Ti3Te2Se [R32] | PET-OMat-S (machine-learned potential) (remark: without LO-TO splitting) | ω_max(Γ) 273 cm^-1